DFT results

ZnNbVO₆ (zinc niobium vanadium oxide) (space group Cm, #8)
functional: GGA-PBEsol
hole mass (harmonic mean over directions): 1.523 m_e

In₂Ga₄SeS₅ (space group Cm, #8)
functional: rev-vdW-DF2
hole mass (harmonic mean over directions): 0.289 m_e